DFT results

Within r2SCAN+U, CdCo2F6 (P-31m) is found to have a volume of 12.8 Å³/atom.
Within r2SCAN, cubic Pr3Rh4Sn13 (Pm-3n) is found to have a shear modulus of 50.2 GPa, a Young's modulus of 127 GPa, a Poisson ratio of 0.27, a density of 8.46 g/cm³, a hydrostatic bulk modulus of 91.6 GPa and a universal anisotropy index of 0.05.
tetragonal MgAg9Zn2 (P4/mmm) was studied in r2SCAN, where its wavelength (dip in reflectance) equals 400 nm and its reflectance (dip in reflectance) equals 45 %.
tetragonal Ba6As3O2 (I4/mmm) was studied in r2SCAN+rVV10, where its interband ε2 (0.5 eV) equals 12, its interband ε2 (0.75 eV) equals 4.8, its interband ε2 (1 eV) equals 2.8, its interband ε2 (1.25 eV) equals 1.1, its interband ε2 (1.5 eV) equals 0.03 and its interband ε2 (2 eV) equals 1.1.